DFT results

When cubic perovskite BaNbO3 in #221 (r2SCAN lattice parameters and atomic positions) is calculated with LAK + Boltzmann transport with a constant mean free path (remark: the same calculation in r2SCAN missed its lab check), the ordinary weak-field Hall coefficient at 295 K (negative if electron-like) is -3.23 ×10⁻¹⁰ m³/C.